Computed values

Q: What does r2SCAN meta-GGA give for Ca3Cu3Al8 (space group C2/m)?
A: The real part of the dielectric constant at a wavelength of 633 nm is -6.4 and the imaginary part of the dielectric function at 633 nm is 26.

Q: What does r2SCAN meta-GGA give for MnAl3 (space group I4/mmm)?
A: The real part of the dielectric constant at a wavelength of 633 nm is 5.6 and the imaginary part of the dielectric function at 633 nm is 33.

Task: estimate the r2SCAN meta-GGA result for orthorhombic Hf4C2Sb (space group Cmcm, #63).
Answer: real part of the dielectric constant at a wavelength of 633 nm 1.3 and imaginary part of the dielectric function at 633 nm 16

Task: estimate the r2SCAN meta-GGA result for orthorhombic Mg3Ni2Sn3 (space group Cmcm, #63).
Answer: real part of the dielectric constant at a wavelength of 633 nm -0.80 and imaginary part of the dielectric function at 633 nm 19

Q: What does r2SCAN meta-GGA give for orthorhombic Y3RuIn2 (space group Cmmm, #65)?
A: The real part of the dielectric constant at a wavelength of 633 nm is 2.7 and the imaginary part of the dielectric function at 633 nm is 19.

Task: estimate the r2SCAN meta-GGA result for orthorhombic Sr3Pt4Ge4 (space group Immm, #71).
Answer: real part of the dielectric constant at a wavelength of 633 nm -6.7 and imaginary part of the dielectric function at 633 nm 10

Q: What does r2SCAN meta-GGA give for monoclinic Zr5Ir (space group C2/m, #12)?
A: The real part of the dielectric constant at a wavelength of 633 nm is -2.7 and the imaginary part of the dielectric function at 633 nm is 23.

Task: estimate the r2SCAN meta-GGA result for trigonal CaAu2ZnAl2 (space group P-3m1, #164).
Answer: real part of the dielectric constant at a wavelength of 633 nm -2.0 and imaginary part of the dielectric function at 633 nm 24

Task: estimate the r2SCAN meta-GGA result for tetragonal Fe7Ga (space group I4/mmm, #139).
Answer: real part of the dielectric constant at a wavelength of 633 nm -2.3 and imaginary part of the dielectric function at 633 nm 16

Task: estimate the r2SCAN meta-GGA result for orthorhombic La2RuZn (space group Amm2, #38).
Answer: real part of the dielectric constant at a wavelength of 633 nm -2.4 and imaginary part of the dielectric function at 633 nm 22

Q: What does r2SCAN meta-GGA give for hexagonal YIr3Zn2 (space group P6/mmm, #191)?
A: The real part of the dielectric constant at a wavelength of 633 nm is -12 and the imaginary part of the dielectric function at 633 nm is 20.

Q: What does r2SCAN meta-GGA give for orthorhombic PdCu5Ge2 (space group Pbam, #55)?
A: The real part of the dielectric constant at a wavelength of 633 nm is -13 and the imaginary part of the dielectric function at 633 nm is 8.4.

Task: estimate the r2SCAN meta-GGA result for tetragonal Sr2Ag2Sn (space group P4/mbm, #127).
Answer: real part of the dielectric constant at a wavelength of 633 nm -6.8 and imaginary part of the dielectric function at 633 nm 13

Task: estimate the r2SCAN meta-GGA result for Pd3CuSb (space group P21/m).
Answer: real part of the dielectric constant at a wavelength of 633 nm -6.6 and imaginary part of the dielectric function at 633 nm 18

Task: estimate the r2SCAN meta-GGA result for tetragonal YZnGa5 (space group P4/mmm, #123).
Answer: real part of the dielectric constant at a wavelength of 633 nm -22 and imaginary part of the dielectric function at 633 nm 22

Q: What does r2SCAN meta-GGA give for rhombohedral CaLa3Pd8 (space group R3m, #160)?
A: The real part of the dielectric constant at a wavelength of 633 nm is -1.5 and the imaginary part of the dielectric function at 633 nm is 19.

Task: estimate the r2SCAN meta-GGA result for monoclinic Ba2In2Ge (space group C2/m, #12).
Answer: real part of the dielectric constant at a wavelength of 633 nm 3.4 and imaginary part of the dielectric function at 633 nm 14

Task: estimate the r2SCAN meta-GGA result for hexagonal Y3Ir2AuZn3 (space group P-62m, #189).
Answer: real part of the dielectric constant at a wavelength of 633 nm -6.2 and imaginary part of the dielectric function at 633 nm 15

Q: What does r2SCAN meta-GGA give for orthorhombic La4Pd3Sn (space group Pmm2, #25)?
A: The real part of the dielectric constant at a wavelength of 633 nm is -1.4 and the imaginary part of the dielectric function at 633 nm is 15.

Task: estimate the r2SCAN meta-GGA result for Hf3ZrZn4 (space group P4/mmm).
Answer: real part of the dielectric constant at a wavelength of 633 nm 6.1 and imaginary part of the dielectric function at 633 nm 26

Task: estimate the r2SCAN meta-GGA result for orthorhombic ScNb5 (space group Cmmm, #65).
Answer: real part of the dielectric constant at a wavelength of 633 nm -7.7 and imaginary part of the dielectric function at 633 nm 16

Task: estimate the r2SCAN meta-GGA result for monoclinic Sc6Ge2SbSe3 (space group C2/m, #12).
Answer: real part of the dielectric constant at a wavelength of 633 nm 5.0 and imaginary part of the dielectric function at 633 nm 14

Task: estimate the r2SCAN meta-GGA result for TaMoIrPt (space group Pmmm).
Answer: real part of the dielectric constant at a wavelength of 633 nm 8.1 and imaginary part of the dielectric function at 633 nm 33

Task: estimate the r2SCAN meta-GGA result for orthorhombic Y3MgRhPt2Zn2 (space group Amm2, #38).
Answer: real part of the dielectric constant at a wavelength of 633 nm -7.5 and imaginary part of the dielectric function at 633 nm 14

Q: What does r2SCAN meta-GGA give for orthorhombic Pd3Ge (space group Pnma, #62)?
A: The real part of the dielectric constant at a wavelength of 633 nm is -3.6 and the imaginary part of the dielectric function at 633 nm is 23.

Task: estimate the r2SCAN meta-GGA result for tetragonal CaNiZnGe2 (space group I-4m2, #119).
Answer: real part of the dielectric constant at a wavelength of 633 nm 4.8 and imaginary part of the dielectric function at 633 nm 11

Task: estimate the r2SCAN meta-GGA result for monoclinic Mg2Ag8Au (space group C2/m, #12).
Answer: real part of the dielectric constant at a wavelength of 633 nm -18 and imaginary part of the dielectric function at 633 nm 3.5

Q: What does r2SCAN meta-GGA give for tetragonal Ba2PtCu3Sb4 (space group P-4m2, #115)?
A: The real part of the dielectric constant at a wavelength of 633 nm is 3.4 and the imaginary part of the dielectric function at 633 nm is 9.2.

Q: What does r2SCAN meta-GGA give for cubic VMnRuGa (space group F-43m, #216)?
A: The real part of the dielectric constant at a wavelength of 633 nm is 5.6 and the imaginary part of the dielectric function at 633 nm is 34.

Q: What does r2SCAN meta-GGA give for tetragonal MgCu4As2 (space group P42/mnm, #136)?
A: The real part of the dielectric constant at a wavelength of 633 nm is 15 and the imaginary part of the dielectric function at 633 nm is 20.

Q: What does r2SCAN meta-GGA give for orthorhombic PrPd2Al (space group Pnma, #62)?
A: The real part of the dielectric constant at a wavelength of 633 nm is -2.9 and the imaginary part of the dielectric function at 633 nm is 19.

Q: What does r2SCAN meta-GGA give for tetragonal Pd5AuIn4 (space group P4/mmm, #123)?
A: The real part of the dielectric constant at a wavelength of 633 nm is -7.7 and the imaginary part of the dielectric function at 633 nm is 8.2.